Calculated properties

Calculations on Hf3Si2 (P4/mbm) with DFT-PBEsol yield an average volume per atom of 17.6 A^3/atom.

With DFT-r2SCAN, we obtain for Pb2Ge3 (C2/m, monoclinic) (with the lattice vectors of Sn2Ge3) a mean nearest-neighbour distance of 2.515 Å and an avg. NN distance at the Pb site (4 neighbors) of 2.748 Å.

Calculations on VMo2S5Se (P3m1, trigonal) with HISS yield a magnetic moment of 0.11 μ_B/atom.

With DFT-r2SCAN, we obtain for Cd2Fe3Si (R-3m, rhombohedral) (biaxial ε_∥ = +2.4%, (0001) plane) an out-of-plane strain normal to (0001) of -1.441 %.

Calculations on Te3Se5O18 (R3, rhombohedral) with rVV10 yield a formation enthalpy of -0.73 eV per atom.

Calculations on Y3In (P4/mmm, tetragonal) with PET-OMat-S (machine-learned potential) yield a Voigt–Reuss–Hill shear modulus of 21.43 GPa, a Hill-averaged Young's modulus of 55.25 GPa, a C11 of 66.03 GPa, a C12 of 22.09 GPa, a C13 of 40.97 GPa and a C33 of 54.02 GPa.

With DFT-HSE06, we obtain for Mg2Hg2STe3 (Pmm2, orthorhombic) a calculated band-gap energy of 1.15 eV.

Calculations on In4NAs3 (Amm2, orthorhombic) with mBEEF yield a density of states within about 0.2 eV of the Fermi energy of 0.111 states/eV per atom.

With HSE06+D3(BJ), we obtain for TiSSe (P-3m1, trigonal) a frequency of the lowest Γ-point optical mode (negative values denote imaginary frequencies) of 43.28 cm⁻¹.

Calculations on Al3Ru2 (P-3m1, trigonal) (with the lattice vectors of Al3Ni2) with DFT-HSE06 (remark: without LO-TO splitting) yield a highest phonon wavenumber at q = 0 (without LO–TO splitting) of 444 cm⁻¹.

With DFT-HSE06, we obtain for AgAlSiS4 (I-4, tetragonal) a calculated minimum vertical band gap of 4.149 eV.

With DFT-PBEsol, we obtain for In2Al2N3As (Cm) (remark: without LO-TO splitting) a highest phonon wavenumber at q = 0 (without LO–TO splitting) of 663 cm⁻¹.

With DFT-HSE06, we obtain for Ba4H4At3I (I4mm) a calculated band-gap energy of 3.59 eV.

With SCAN, we obtain for LuTaO4 (I-4m2, tetragonal) a hole effective mass (harmonic mean over directions) of 2.564 m_e.

With DFT-r2SCAN, we obtain for In2AlP2As (I-4m2, tetragonal) a hole effective mass (harmonic mean over directions) of 0.208 m_e.

With DD-r2SCANH, we obtain for defect chalcopyrite CdIn2Te4 (I-4) (at 3 GPa) a calculated band-gap energy of 1.88 eV. Experimentally, CdIn2Te4 (I-4) at ambient pressure has a band gap of 1.15 eV (indirect).

With DFT-r2SCAN, we obtain for LuGeS (P4/nmm) an average volume per atom of 19.7 A^3/atom.

Calculations on SrSnN2 (I-42d, tetragonal) with DFT-PBEsol (remark: doubtful: the cell is unstable against strain in DFT) yield a C11 of 225.6 GPa, a C12 of 65.57 GPa, a C13 of 67.69 GPa, a C33 of 74.83 GPa and a C44 of 48.60 GPa.

With DFT-HSE06, we obtain for In4GaPSb4 (R3m, rhombohedral) an average volume per atom of 31.9 A^3/atom.

With DFT-PBEsol, we obtain for Ca2SF2 (P-3m1, trigonal) a static k value of 9.3.

Calculations on Na3Tl2InO6 (C2/m, monoclinic) with DFT-PBEsol yield an average volume per atom of 13.1 A^3/atom.

With MACE-MPA-0 (machine-learned potential), we obtain for Nb4AlSiC2 (P-6m2, hexagonal) a C44 of 115.5 GPa, a Poisson's ratio (Voigt–Reuss–Hill average) of 0.282, a speed of sound (longitudinal, polycrystalline) of 6.694 km s⁻¹, a transverse acoustic velocity v_T in polycrystalline form of 3.690 km s⁻¹ and an elastic-constant Debye temperature T_D of 503.7 K.

Calculations on Pb3Zr2SnO9 (P3m1, trigonal) with SevenNet-0+D3(BJ) (machine-learned potential) yield a Voigt–Reuss–Hill shear modulus of 41.47 GPa, a Hill-averaged Young's modulus of 112.0 GPa, a C11 of 220.9 GPa, a C12 of 92.13 GPa, a C13 of 80.57 GPa and a C33 of 185.5 GPa.

Calculations on FrAgCu2TeSe (Cm, monoclinic) (superlattice period 1 + 1) with r2SCAN+D3(BJ)-ATM yield an average volume per atom of 33.6 A^3/atom.